First-principles data

formula, symmetry, case, method, mean distance to the closest neighbouring atom [angstrom], mean Ti-site bond distance (CN = 14) [angstrom]
cubic Ti3Si, "Pm-3n, cubic", on the lattice of V3Si, PBEsol, 2.393, 2.702